Computed values

| Crystal | Space group | Case | Theory | Direction-averaged hole mass mh (harmonic mean) [m_0] |
|---|---|---|---|---|
| MgSn₃O₄ | P4mm, No. 99 | on the lattice of CdSn3O4 | DFT (LDA) | 1.167 |
| LaLuGa₂O₆ | I-42m, No. 121 | - | r²SCAN+rVV10 | 0.961 |